amorphous-phase InGaZnO₄, In atom (with a share of the trapped electrons; neighbours O at 2.06, 2.22, 2.28 and 2.31 Å; nearest metal Ga at 2.62 Å; 1.58 Å from the defect) at an O vacancy (charge 0; the missing O was bonded to 2 In and 2 Ga; nearest metals In at 1.6 Å, Ga at 2.0 Å, Ga at 2.4 Å, In at 2.6 Å and Zn at 2.9 Å) / r2SCAN (remark: not checked against measurements; a learned potential made the glass; with the core hole its sign may differ) / In 1s binding energy shift in the initial-state approximation, relative to the In mean in the pristine film 0.32 eV / In 1s BE shift (initial state only, same atom, defective minus pristine) 0.28 eV